the reaction CH3N(CH2)CH3* → CH3N(CH2)CH2* + H* on Al/Cu-terminated η2-CuAl(001) (axes b < c < a) by rev-vdW-DF2 -> dTS(C-H), breaking bond 1.54 angstrom, modulus of the imaginary harmonic frequency of the transition structure on a rigid slab 1287 cm-1, net charge on the adsorbate at the saddle point (Bader partitioning) -1.34 e, E_ZPE(TS) − E_ZPE(IS) -0.20 eV
reaction RhCp(CO)2* → Rh(cyclo[CCHCHCHCH])(CO)2* + H* on Rh(211) precovered with 7.3 CO per nm², 1.78 nm² cell by rev-vdW-DF2 (remark: the barrier may be too high, as the path starts above the reactants' lowest state) -> dTS(C-H), breaking bond 1.59 angstrom, modulus of the imaginary harmonic frequency of the transition structure on a rigid slab 722 cm-1, net charge on the adsorbate at the saddle point (Bader partitioning) -0.04 e, E_ZPE(TS) − E_ZPE(IS) -0.13 eV
reaction Ni(dmap)2* → Ni(CH3N(CH3)CH2C(CH3)O)(dmap)* + H* on Ni/Si-terminated NiSi(111) precovered with 1.3 dmap per nm², 1.54 nm² cell, dmap: 1-dimethylamino-2-propoxide by rev-vdW-DF2 (remark: the barrier may be far too high, as the path may not begin at the reactant's lowest pose) -> dTS(C-H), breaking bond 1.49 angstrom, modulus of the imaginary harmonic frequency of the transition structure on a rigid slab 744 cm-1, net charge on the adsorbate at the saddle point (Bader partitioning) -1.33 e, E_ZPE(TS) − E_ZPE(IS) -0.24 eV
the reaction HCHO* → HCO* + H* on Ir(111) precovered with 7.8 Cl per nm², 1.03 nm² cell by rev-vdW-DF2 (remark: the layer rearranges into a higher form than its reference, and a lower one may exist; the search may have missed a lower arrangement of the layer) -> dTS(C-H), breaking bond 1.24 angstrom, modulus of the imaginary harmonic frequency of the transition structure on a rigid slab 154 cm-1, net charge on the adsorbate at the saddle point (Bader partitioning) -0.18 e, E_ZPE(TS) − E_ZPE(IS) -0.13 eV
dissociation of adsorbed CHOH into adsorbed COH and H on the Al/Ru-terminated RuAl(110) surface by rev-vdW-DF2 (remark: the saddle is mainly another motion than the bond's breaking) -> dTS(C-H), breaking bond 1.14 angstrom, modulus of the imaginary harmonic frequency of the transition structure on a rigid slab 238 cm-1, net charge on the adsorbate at the saddle point (Bader partitioning) -0.51 e, E_ZPE(TS) − E_ZPE(IS) -0.05 eV
CH3(ads) → CH2(ads) + H(ads) on Si-terminated PtSi(011), axes b < a < c, at an Si precoverage of 15.8 nm⁻², 1.58 nm² cell by rev-vdW-DF2 (remark: the barrier may be too high, as the path starts above the reactants' lowest state; the surface itself rearranges; the search may have missed a lower arrangement of the layer) -> dTS(C-H), breaking bond 1.85 angstrom, modulus of the imaginary harmonic frequency of the transition structure on a rigid slab 593 cm-1, net charge on the adsorbate at the saddle point (Bader partitioning) -1.26 e, E_ZPE(TS) − E_ZPE(IS) -0.19 eV
reaction Ru(CH2CHCHCH2)(PhEt)* → Ru(cyclo[C(CHCH3)CHCHCHCHCH])(CH2CHCHCH2)* + H* on Ru(0001) precovered with 7.5 CO per nm², 1.59 nm² cell, PhEt: ethylbenzene by rev-vdW-DF2 -> dTS(C-H), breaking bond 1.50 angstrom, modulus of the imaginary harmonic frequency of the transition structure on a rigid slab 841 cm-1, net charge on the adsorbate at the saddle point (Bader partitioning) 0.22 e, E_ZPE(TS) − E_ZPE(IS) -0.11 eV
the reaction chd* → cyclo[CH2CHCHCHCHCH]* + H* on Mo(110) precovered with 2.3 acac per nm², 1.75 nm² cell, acac: acetylacetonate, chd: 1,3-cyclohexadiene by rev-vdW-DF2 (remark: the layer has a lower arrangement that the search missed) -> dTS(C-H), breaking bond 1.56 angstrom, modulus of the imaginary harmonic frequency of the transition structure on a rigid slab 873 cm-1, net charge on the adsorbate at the saddle point (Bader partitioning) -1.07 e, E_ZPE(TS) − E_ZPE(IS) -0.15 eV
reaction CH3CC* → CH2CC* + H* on Al-terminated D023-ZrAl3(110) by rev-vdW-DF2 -> dTS(C-H), breaking bond 1.64 angstrom, modulus of the imaginary harmonic frequency of the transition structure on a rigid slab 1132 cm-1, net charge on the adsorbate at the saddle point (Bader partitioning) -2.85 e, E_ZPE(TS) − E_ZPE(IS) -0.17 eV
elementary step CH3CCH* + * → CH3CC* + H* on Ni2Al3(10-11) with Al termination by rev-vdW-DF2 -> dTS(C-H), breaking bond 1.80 angstrom, modulus of the imaginary harmonic frequency of the transition structure on a rigid slab 737 cm-1, net charge on the adsorbate at the saddle point (Bader partitioning) -2.76 e, E_ZPE(TS) − E_ZPE(IS) -0.14 eV
reaction Cu(Me-amd)* → Cu(CH3NC(CH3)NCH2)* + H* on Al-terminated θ-CuAl2(001) precovered with 21.9 Cu per nm², 1.46 nm² cell, Me-amd: N,N'-dimethylacetamidinate by rev-vdW-DF2 (remark: the layer has a lower arrangement that the search missed; the surface itself rearranges; counts from the reactant's rearranged layer; the top may be too high, as its layer is in a higher form than the reactant's; the layer is metastable) -> dTS(C-H), breaking bond 1.81 angstrom, modulus of the imaginary harmonic frequency of the transition structure on a rigid slab 542 cm-1, net charge on the adsorbate at the saddle point (Bader partitioning) -0.65 e, E_ZPE(TS) − E_ZPE(IS) -0.17 eV
CH3CHCH2* dissociation to CH2CHCH2* + H* at the (111) surface of platinum by rev-vdW-DF2 -> dTS(C-H), breaking bond 1.53 angstrom, modulus of the imaginary harmonic frequency of the transition structure on a rigid slab 808 cm-1, net charge on the adsorbate at the saddle point (Bader partitioning) 0.19 e, E_ZPE(TS) − E_ZPE(IS) -0.14 eV